DFT results

Compound, Symmetry, System, Theory, Remark, Result
BaLaPd2As2, P-3m1, -, MS-PBEl, -, density of electronic states g(E) within roughly 0.2 eV on either side of the Fermi level 0.254 states/eV per atom
Ti8Ni, I4/mmm, -, LDA, -, density of electronic states g(E) within roughly 0.2 eV on either side of the Fermi level 1.823 states/eV per atom
Au2Ag6Bi, Immm, shear strain of +0.75% between the [100] and [001] directions, r2SCAN, doubtful, density of electronic states g(E) within roughly 0.2 eV on either side of the Fermi level 0.245 states/eV per atom
Sc3Mn2IrSnGe2, Amm2, +3% uniaxial strain along [010], r2SCAN, -, density of electronic states g(E) within roughly 0.2 eV on either side of the Fermi level 0.415 states/eV per atom; spin polarization near E_F -2.33 %; maximum local spin moment 3.584 Bohr magnetons
ZrAgZn, P-62m, -, LDA, -, density of electronic states g(E) within roughly 0.2 eV on either side of the Fermi level 0.795 states/eV per atom
Pb2NbTaO6, P4/mmm, at 4 GPa, r²SCAN-L, -, density of electronic states g(E) within roughly 0.2 eV on either side of the Fermi level 0.423 states/eV per atom
BaCdPt, P4/nmm, -, PBEsol, -, density of electronic states g(E) within roughly 0.2 eV on either side of the Fermi level 0.332 states/eV per atom
Sc4PtAu2Ga, R-3m, -, PBEsol, -, density of electronic states g(E) within roughly 0.2 eV on either side of the Fermi level 0.692 states/eV per atom; shear modulus (VRH average) 40.06 GPa; Young's modulus (Voigt–Reuss–Hill average) 107.7 GPa; elastic constant C11 177.2 GPa; elastic constant C12 95.12 GPa; elastic constant C13 73.20 GPa
Sn3Ge2, Cm, shear strain of +1.2% between the [100] and [010] directions, HSE06, -, density of electronic states g(E) within roughly 0.2 eV on either side of the Fermi level 0.367 states/eV per atom
In4BAs4Sb, R3m, -, LDA, -, density of electronic states g(E) within roughly 0.2 eV on either side of the Fermi level 0.068 states/eV per atom
FePd2Ni6, C2/m, -, WC, -, density of electronic states g(E) within roughly 0.2 eV on either side of the Fermi level 1.123 states/eV per atom; spin polarization near E_F -71.74 %; maximum local spin moment 3.002 Bohr magnetons
Ni6ZnSn, P-6m2, -, PBEsol, -, density of electronic states g(E) within roughly 0.2 eV on either side of the Fermi level 1.131 states/eV per atom; spin polarization near E_F -35.52 %; maximum local spin moment 0.170 Bohr magnetons